Simulation summary

PBEsol gives VCu7 (space group Fm-3m) a formation enthalpy of 0.15 eV per atom.